We ran DFT-PBE on a neutral O vacancy in calcite-type CCoO3 (40 atoms per supercell) and found that its average outward displacement of the defect's nearest neighbors is -0.207 angstrom and its largest atomic shift in the host crystal is 0.531 angstrom.

When neutral antisite Ti on the Hf sublattice in ordered Hf0.5Zr0.25Ti0.25O2 [Cmmm] (24 atoms per supercell) is calculated with DFT-r2SCAN, the average outward displacement of the defect's nearest neighbors is -0.072 angstrom and the largest atomic shift in the host crystal is 0.105 angstrom.

When a neutral Si vacancy (next to 5 Si, 1 Ta and 4 W) in TaW3Si8 (tantalum tungsten silicide) [Pmmm] (24 atoms per supercell) is calculated with DFT-PBE, the average outward displacement of the defect's nearest neighbors is -0.001 angstrom and the largest atomic shift in the host crystal is 0.141 angstrom.

We ran PBE+D3(BJ) on a neutral Te-on-Se antisite (site 2 of 7) in Nb4Se7Te [P3m1] (36-atom cell) and found that its average outward displacement of the defect's nearest neighbors is 0.071 angstrom and its largest atomic shift in the host crystal is 0.079 angstrom.

We ran DFT-PBE on a neutral Al vacancy (next to 4 Ag and 8 Al) in AgAl3 [C2/m] (36-atom cell) and found that its average outward displacement of the defect's nearest neighbors is -0.045 angstrom and its largest atomic shift in the host crystal is 0.105 angstrom.

We ran DFT-PBEsol on neutral antisite Ga on the Ag sublattice (site 2 of 2) in ordered AgIn0.5Ga0.5O2 [P2/m] (32 atoms per supercell) and found that its average outward displacement of the defect's nearest neighbors is -0.067 angstrom and its largest atomic shift in the host crystal is 0.080 angstrom.

We ran DFT-PBEsol on a neutral O vacancy (site 5 of 8) in Sc3Zn2InO8 [Cm] (28-atom cell) and found that its average outward displacement of the defect's nearest neighbors is -0.072 angstrom and its largest atomic shift in the host crystal is 0.302 angstrom.

We ran DFT (LDA) on a neutral O vacancy (site 5 of 6) in La3LuO6 (lanthanum lutetium oxide) [Cm] (30 atoms per supercell) and found that its average outward displacement of the defect's nearest neighbors is 0.012 angstrom and its largest atomic shift in the host crystal is 0.158 angstrom.

We ran DFT-PBEsol on a neutral Y vacancy in intermetallic YGa2 [P6/mmm] (24 atoms per supercell) and found that its average outward displacement of the defect's nearest neighbors is -0.049 angstrom and its largest atomic shift in the host crystal is 0.383 angstrom.

We ran DFT-PBE on a neutral O vacancy in Li2OSeZn [P4/mmm] (40 atoms per supercell) and found that its average outward displacement of the defect's nearest neighbors is 0.047 angstrom and its largest atomic shift in the host crystal is 0.113 angstrom.

We ran DFT-PBE on a neutral N vacancy (site 6 of 6) in Al6N8SiZn [Pm] (32 atoms per supercell) and found that its average outward displacement of the defect's nearest neighbors is -0.008 angstrom and its largest atomic shift in the host crystal is 0.079 angstrom.

When neutral antisite Ta on the Co sublattice (site 1 of 2) in intermetallic TaCo2 [R-3m] (biaxial ε∥ = +1% on (111), 24 atoms/cell) is calculated with DFT-PBEsol, the average outward displacement of the defect's nearest neighbors is 0.035 angstrom and the largest atomic shift in the host crystal is 0.112 angstrom.

When a neutral Mg vacancy in MgZn2O3 [P63mc] (36-atom cell) is calculated with DFT-PBE, the average outward displacement of the defect's nearest neighbors is 0.263 angstrom and the largest atomic shift in the host crystal is 0.267 angstrom.

We ran DFT-PBEsol on a neutral Si vacancy (site 3 of 7) in ordered Ge0.125Si0.875 [P3m1] (32 atoms per supercell) and found that its average outward displacement of the defect's nearest neighbors is 0.370 angstrom and its largest atomic shift in the host crystal is 0.673 angstrom.

When a neutral O vacancy (next to 1 Ge and 2 Mg) in ordered MgSi0.5Ge0.5O3 [Cm] (30 atoms per supercell) is calculated with DFT-PBE, the average outward displacement of the defect's nearest neighbors is 0.012 angstrom and the largest atomic shift in the host crystal is 0.239 angstrom.

When a neutral Sb vacancy (site 2 of 6) in InAlSb2 [Cm] (36-atom cell) is calculated with DFT-PBEsol, the average outward displacement of the defect's nearest neighbors is -0.392 angstrom and the largest atomic shift in the host crystal is 1.343 angstrom.

When a neutral C vacancy (site 2 of 4) in TaNb2C3 [P2/m] (24-atom cell) is calculated with DFT-r2SCAN, the average outward displacement of the defect's nearest neighbors is 0.058 angstrom and the largest atomic shift in the host crystal is 0.076 angstrom.

We ran PBE+D3(BJ) on a neutral S vacancy (site 2 of 4) in ordered W0.5Mo0.5S2 [Pm] (36 atoms per supercell) and found that its average outward displacement of the defect's nearest neighbors is -0.018 angstrom and its largest atomic shift in the host crystal is 0.094 angstrom.

When a neutral Mg vacancy in half-Heusler BiCuMg (24 atoms per supercell) is calculated with DFT-PBEsol, the average outward displacement of the defect's nearest neighbors is -0.008 angstrom and the largest atomic shift in the host crystal is 0.055 angstrom.

We ran DFT-PBEsol on neutral antisite Ge on the Sn sublattice in ordered Sn0.5Ge0.25Si0.25O2 [C2] (24 atoms per supercell) and found that its average outward displacement of the defect's nearest neighbors is -0.197 angstrom and its largest atomic shift in the host crystal is 0.223 angstrom.

When a neutral I vacancy in wurtzite ILi (biaxial ε∥ = -1.2% on (0001), 36 atoms/cell) is calculated with DFT-PBE, the average outward displacement of the defect's nearest neighbors is -0.230 angstrom and the largest atomic shift in the host crystal is 0.243 angstrom.

We ran DFT-r2SCAN on a neutral Zn vacancy (site 2 of 2) in Mg4Zn3O7 (magnesium zinc oxide) [C2/m] (56 atoms per supercell) and found that its average outward displacement of the defect's nearest neighbors is 0.138 angstrom and its largest atomic shift in the host crystal is 0.168 angstrom.

When neutral antisite Pd on the Au sublattice in intermetallic PdAu [R-3m] (32 atoms per supercell) is calculated with DFT-PBEsol, the average outward displacement of the defect's nearest neighbors is -0.016 angstrom and the largest atomic shift in the host crystal is 0.020 angstrom.

We ran DFT-r2SCAN on a neutral O vacancy (site 2 of 3) in ordered Ge0.25Si0.75O2 [Cmmm] (24 atoms per supercell) and found that its average outward displacement of the defect's nearest neighbors is -0.062 angstrom and its largest atomic shift in the host crystal is 0.402 angstrom.